{"compound": "TaHfWMo", "space_group": "F-43m", "method": "PET-OMAD-S (machine-learned potential)", "B0 [GPa]": 187}
{"compound": "tetragonal magnesium indium selenide", "space_group": "I-42m, No. 121", "system": "+1.6% biaxial strain in the (110) plane", "method": "HSE", "lowest Γ-point phonon frequency excluding acoustic modes (imaginary reported as negative) [cm^-1]": 65.46}
{"compound": "AlPOTeSe2", "space_group": "P1", "method": "r²SCAN", "ε(0)": 7.8}
{"compound": "tetragonal Cu1 Mg1 Zr1", "space_group": "P4/nmm, No. 129", "method": "EAM (force field)", "remark": "doubtful: it relaxed to a cell whose proportions differ from the given one's by over 8%", "C44 [GPa]": 43.45, "VRH Poisson's ratio": 0.305, "polycrystalline P-wave velocity [km s⁻¹]": 4.374, "transverse elastic wave velocity in the polycrystal [km s⁻¹]": 2.316, "elastic-constant Debye temperature TD [K]": 287.7}